DFT results

Sb₃InO₄Se₂ in Amm2 | PBEsol | density 7.037 g/cm^3 | mean nearest-neighbour (NN) spacing 2.340 Å | a 5.239 Å | lattice constant b 5.240 Å | lattice parameter c 12.07 Å | avg. NN distance at the Sb site (4 neighbors) 2.195 Å
NbVN₂ in P6̄m2 | PBEsol | density 7.466 g/cm^3 | mean nearest-neighbour (NN) spacing 2.109 Å
NaC₈ in Fddd | PBE | density 1.981 g/cm^3 | mean nearest-neighbour (NN) spacing 1.581 Å | a 4.985 Å | lattice constant b 8.635 Å | lattice parameter c 18.55 Å | avg. NN distance at the Na site (12 neighbors) 2.730 Å
Re4SeTe7 in P3m1 | rev-vdW-DF2 | density 9.393 g/cm^3 | mean nearest-neighbour (NN) spacing 2.674 Å | a 3.640 Å | lattice parameter c 26.45 Å | avg. NN distance at the Re site (6 neighbors) 2.681 Å